Simulation summary

With DFT (r2SCAN), we obtain for an In atom (bonded to 6 O; 3.95 Å from the defect) at an O vacancy holding one H (charge +1; as H on metal; the missing O was bonded to 1 In, 1 Ga and 1 Zn; nearest metals Zn at 1.7 Å, In at 2.1 Å, Ga at 2.5 Å, Ga at 3.0 Å and Zn at 3.6 Å) in non-crystalline In–Ga–Zn oxide with [In]:[Ga]:[Zn] = 2:1:1 (remark: such values missed their lab check, which had only other elements; a learned potential made the glass; includes a lasting rearrangement of the glass) a quadrupole coupling C_Q of ¹¹⁵In of -149 MHz and a field-gradient asymmetry η of 0.56.